Simulation summary

When a freestanding HfO2 membrane with (111) faces and 5 cation layers, derived from the monoclinic P21/c polymorph (with 1 NH3 taken up on each face per 49 Å² cell) is calculated with r2SCAN on r2SCAN+rVV10 geometries (remark: not checked against measurements; sensitive to the arrangement of H), the absolute electrostatic potential energy difference between the vacuum regions on either side of the slab is 0.00 eV.
When a substrate-free ZrO2 film 6 cation layers thick, cut parallel to the (100) plane of the antipolar Pbca crystal (indexed on a 10.1 × 5.3 × 5.1 Å cell, with 1 HCl taken up on each face per 27 Å² cell) is calculated with PBEsol on r2SCAN+rVV10 geometries (remark: not checked against measurements; sensitive to the arrangement of H), the absolute electrostatic potential energy difference between the vacuum regions on either side of the slab is 0.00 eV.